First-principles data

Crystal & Symmetry & System & Functional & Volume [Å³/atom] \\
\hline
tetragonal Ti$_3$CaO$_6$ & P4/mmm & - & DFT (PBEsol) & 11 \\
orthorhombic VCrSe$_4$ & Cmmm & external pressure of 5 GPa & PET-OMat-S (machine-learned potential) & 20 \\
trigonal PbSi$_5$ & P3m1 & - & MACE-MPA-0 (machine-learned potential) & 23 \\
rhombohedral Hg$_2$SeTe & R3m & - & PBEsol+D3(BJ) & 31 \\